{"formula": "V_O–2H complex near the a-Al2O3/β-Ga2O3(-201) interface", "case": "3.3 Å into β-Ga2O3 from interface 1", "xc": "HSE06", "remark": "one site in one model; shallow levels aren't counted; the passivant doesn't stay bonded at the defect; includes a wider rearrangement of the stack; its depth differs with its charge", "lowest-formation-energy charge state, EF at VBM of β-Ga2O3 [e]": 4, "favoured charge state q at EF = E_CBM of β-Ga2O3 [e]": 0.00}
{"formula": "oxygen vacancy near the a-SiO2/β-Ga2O3(-201) interface", "case": "5.7 Å deep in the a-SiO2 layer measured from interface 1, bonded to 2 Si", "xc": "r²SCAN", "remark": "one site in one model; shallow levels aren't counted", "lowest-formation-energy charge state, EF at VBM of β-Ga2O3 [e]": 2, "favoured charge state q at EF = E_CBM of β-Ga2O3 [e]": 0.00}